Computed values

B2GP-PLYP-D3(BJ)//ωB97X-D3(BJ) gives the gas-phase dissociative ionization e⁻ + MoO2Cl(OMe) → MoOCl(OMe)⁺ + O + 2 e⁻ (remark: not checked against measurements) a minimum energy thermochemically required for the reaction at 0 K of 14.60 eV.
RPBE gives a 5-atom Ir cluster on TiN(111) terminated by a complete NH layer at the positions of the next N layer (adsorbed without reacting with the surface) (remark: the same calculation in r2SCAN+rVV10 missed its lab check; a lower flat form between the capping groups may have been missed; rests on an intact structure that is metastable against reacting with the surface; an idealized termination) an energy of the heaped or upright form less the flat-lying form of -1.11 eV.
ωB97M-V//r2SCAN+rVV10 gives fluorinated wz-ZnO(10-10) (11.9 F/nm²) with adsorbed Cl2 (coverage 0.75 × 10¹⁴ cm⁻², molecular state) (remark: not checked against measurements; the surface is metastable, as it has a lower form) an adsorption energy E_ads (negative = exothermic) of -0.35 eV.
HSE06 predicts that hydrogen at an interstitial site complexed with hydrogen at an interstitial site in orthorhombic hafnium(IV) oxide (#29) (charge +1, spin 1/2, about C1 symmetry, nucleus: H with 1 O at 0.97 Å and 2 Hf at 2.44 to 2.45 Å, part of the defect, 2.9 Å from the atom with the most spin) (remark: this charge is never the stable one; the electron may be partly the host's own) has an isotropic hyperfine constant a of the ¹H nucleus of -0.02 MHz, an axial component b of the ¹H hyperfine tensor (with A∥ = a + 2b) of 2.05 MHz and a net spin within the atom's Voronoi cell of 0.003 electrons.
r2SCAN+rVV10 gives isolated Ru atom on a suspended pristine 1H-MoS2 monolayer (at the site where it adsorbs) a net atomic charge of Ru from Bader analysis of 0.43 e, a Hirshfeld moment on Ru of 1.29 μB, a total magnetic moment of 2 μB, a minimum Ru–S distance of 2.24 Å and a minimum Ru–Mo distance of 2.70 Å.
r2SCAN+rVV10 gives Cl adsorbed on Si(110):H, one H per top Si atom (adsorbate surface density 0.80 × 10¹⁸ m⁻²) (remark: a bond of the surface opens) a Q_Bader(adsorbate), net of -0.78 e, a vacuum level shift upon adsorption of 0.35 eV and a size of the Hirshfeld-partitioned spin moment on the adsorbed species of 0.02 μB.
optB88-vdW//rev-vdW-DF2 gives cyclo[CCH2CH2CHCHCHCH2CH]_ads → cyclo[CCCH2CH2CHCHCHCH2]_ads + H_ads at the rhodium (211) surface (remark: not checked against measurements) a ΔE_rxn (species adsorbed separately) of -0.51 eV.
LAK on r2SCAN geometries predicts that an In atom (neighbours O at 2.06, 2.12, 2.16, 2.18 and 2.24 Å; nearest metal Zn at 2.92 Å; 4.49 Å from the defect) at interstitial H (charge 0; as a hydroxyl; nearest metals Ga at 2.1 Å, Ga at 2.4 Å, Zn at 2.4 Å, Ga at 2.6 Å and Ga at 3.3 Å) in a-InGaZnO (In:Ga:Zn = 1:4:1) (remark: a learned potential made the glass; it may ionize in a larger cell; this form is never the stable one in HSE06) has a site-projected s spin magnetisation (PAW sphere) of 0.001 electrons, an α minus β p-electron population in the atom's PAW sphere of 0.000 electrons and an on-site d spin population (PAW sphere) of 0.000 electrons.
LAK on r2SCAN geometries gives a hydroxyl's H at interstitial H (charge -1; with two electrons trapped on metals) in amorphous In-Ga-Zn oxide (In:Ga:Zn = 3:2:1) (remark: such values missed their lab check, which had only other elements; a learned potential made the glass; some sites may ionize in a larger cell; some sites include a lasting rearrangement of the glass; most sites are probably less stable than at charge +1) a mean abs(C_Q) for ²H over 8 sites of 0.238 MHz, a min abs(C_Q) for ²H over 8 sites of 0.133 MHz, an upper end of the range of ²H C_Q magnitudes at 8 sites of 0.278 MHz and a spread (1 s.d.) in the absolute value of the nuclear quadrupole coupling constant C_Q of ²H among 8 sites of 0.051 MHz.
r²SCAN gives a Ga atom (with a share of the trapped electrons; neighbours O at 1.85, 1.85 and 1.87 Å; nearest metal Zn at 2.55 Å; 1.63 Å from the defect) at an O vacancy (charge 0; the missing O was bonded to 1 Ga and 2 Zn; nearest metals Zn at 1.4 Å, Zn at 1.6 Å, Ga at 1.6 Å, Zn at 3.5 Å and Ga at 3.6 Å) in InGaZnO4 (amorphous, low density, 5.24 g/cm³) (remark: such values missed their lab check; a learned potential made the glass) a ⁷¹Ga quadrupolar coupling constant C_Q of 9.9 MHz and a quadrupolar asymmetry parameter η_Q of 0.34.
r²SCAN gives a Ga atom (with a share of the trapped electrons; neighbours O at 1.82, 1.96 and 1.97 Å; nearest metal Ga at 2.42 Å; 1.64 Å from the defect) at an O vacancy (charge 0; the missing O was bonded to 2 Ga and 2 Zn; nearest metals Ga at 1.6 Å, Ga at 1.7 Å, Zn at 2.6 Å, Zn at 2.8 Å and Zn at 3.3 Å) in a-Ga-Zn-O (cation ratio Ga:Zn = 1:2) (remark: a learned potential made the glass; includes a lasting rearrangement of the glass) a sphere-projected s population difference for the same atom (defective minus defect-free) of 0.08.
r2SCAN+rVV10 predicts that a Nb atom (bonded to 5 Cl, and to N of the surface) of intact adsorbed NbCl5 on β-Si3N4 (0001) facet functionalized with NH2 at 6.0/nm² and NH at 6.0/nm² (adsorbed at a surface density of 0.67 × 10¹⁴ per cm²) has a shortest Nb–Cl bond length of 2.29 Å, a Nb-Cl bond length (max) of 2.35 Å, a Nb–N(surf) bond length of 2.34 Å and a vertical distance above the highest heavy atom of the adsorbate-free surface of 2.4 Å.